Crystal & Theory & Remark & Adsorption energy at the step's foot, from the free atom (negative if bound) [eV] \\
\hline
a single Mn adatom at a close-packed step of Rh(100) & PBEsol & the same calculation in r2SCAN+rVV10 missed its lab check on metal adatoms & -4.966 \\